First-principles data

compound; system; theory; remark; result
bare, unpassivated NiSi(010) (space group No. 62, Pnma setting, b shortest); O atom (bonded to C, and to Si of the surface) of intact adsorbed CO2, coverage 0.89 per nm²; PBEsol ΔSCF on r2SCAN+rVV10 geometries; "not checked against measurements; the thin slab distorts; the surface is metastable, as it has a lower form"; core-level O 1s binding-energy shift (relative to O bonded to C in gaseous CO2, after adding the adsorbate-free surface's work function) -5.21 eV
V_O near the m-HfO₂(001)/a-SiO₂ interface; 2.5 Å into the monoclinic HfO2 from interface 1, at a site bonded to 4 Hf; HSE; "one site in one model; shallow levels aren't counted"; "stable charge with the Fermi level at the VBM of monoclinic HfO2 2 e; stable charge with the Fermi level at the CBM of monoclinic HfO2 -2 e"